DFT results

We ran r2SCAN on a vanadium substitutional on Ti in ordered MgZr$_{0.5}$Ti$_{0.5}$O$_{3}$ (P4mm, No. 99) (1/4 substitution) and found that its substitution energy is 2.02 eV.

We ran TASK on BiSeI (bismuth selenide iodide) (P2$_{1}$/m, No. 11) and found that its theoretical band gap is 2.29 eV. Experiment gives BiSeI (Pnma) an optical gap of 1.32 eV (light polarised E perpendicular to c).